Computed values

* low-density a-InGaZnO₄ (ρ = 4.75 g/cm³), O atom (bonded to 1 In and 2 Ga at 1.87 to 2.14 Å), defect-free quenched configuration #3: r²SCAN (remark: such values missed their lab check; a learned potential made the glass) quadrupole coupling C_Q of ¹⁷O 6.15 MHz, field-gradient asymmetry η 0.36